Simulation summary

## AsB₃GaN₃ (Cm, no. 8), nanosheet, 1 layer thick
DFT (LDA) results
remark: doubtful
ionization potential: 3.63 eV

## ScSbSeTe2 (R3m), sheet, 1 layer
DFT (LDA) results
remark: doubtful
ionization potential: 5.97 eV

## SSeSn (Imma, no. 74), (110) facet, film thickness 5.3 Å
DFT (PBEsol) results
ionization potential: 5.68 eV

## ordered Sn₀.₅Ge₀.₅Se₂, nanosheet
DFT (PBE) results
ionization potential: 5.81 eV

## Ga3PAsSb (P3m1), (11-20) surface, 6.1 Å film
DFT (LDA) results
ionization potential: 5.20 eV

## ordered In₀.₄Ga₀.₆P (Cm, no. 8), (010) facet, film thickness 8.0 Å
DFT (PBE) results
ionization potential: 5.31 eV

## 2H-AlP, (101̄0) facet, film thickness 6.7 Å
PBE0@PBE results
ionization potential: 6.60 eV

## 1T-HfSe2 (P-3m1), sheet, 2 layers
DFT (LDA) results
ionization potential: 5.64 eV

## ReS₃TeV (Pmn2₁, no. 31), nanosheet, 2L
PBE+rVV10L results
remark: doubtful
ionization potential: 3.88 eV

## AsGaInN (R3m, no. 160), (112̄0) facet, film thickness 3.7 Å
DFT (r2SCAN) results
ionization potential: 5.44 eV

## Al₃N₂P (Cmc2₁, no. 36), (110) facet, film thickness 5.0 Å
hybrid DFT (HSE06) results
ionization potential: 6.44 eV

## S₂SeTeZr₂, nanosheet
hybrid DFT (HSE06) results
ionization potential: 5.31 eV

## magnesium tin nitride MgSnN₂ (P3m1, no. 156), (112̄0) facet, film thickness 6.8 Å
DFT (PBEsol) results
ionization potential: 5.20 eV

## Mg₂STe₂Zn (P3m1, no. 156), (112̄0) facet, film thickness 8.7 Å
HSE06@PBE results
ionization potential: 6.23 eV

## ordered Cd₀.₈Zn₀.₂Te (R3m, no. 160), (112̄0) facet, film thickness 4.5 Å
DFT (PBEsol) results
ionization potential: 5.39 eV

## ZrPtS2Se2, I substituting for S (next to 1 Pt and 2 Zr) in a sheet, 8.33% I
DFT (LDA) results
remark: doubtful
ionization potential: 5.64 eV